Computed values

CuLu₂O₄ (I4/mmm) by r2SCAN+U -> bulk modulus 171 GPa
Ca₂Fe₂GaLaO₈(101) slab (Pm) by r2SCAN (remark: may be polar) -> surface energy 1.34 J/m2